Calculated properties

Formula & System & Theory & Remark & ΔG‡(TS2) with respect to the separated reactants for Si–As bond scission at 25 °C [kJ/mol] \\
\hline
aqueous cleavage of the Si-As bond of Si(OH)3-AsH2 (a cluster model of arsenic-doped silicon) by OH⁻ & plus 3 explicit H2O, etchant conc. 1 M, proceeding associatively & ωB97M-V/C-PCM//B3LYP-D4 & this method missed its lab check; in ωB97M-V/SMD it lies below a neighboring minimum, so is no barrier from that side & -13.9 \\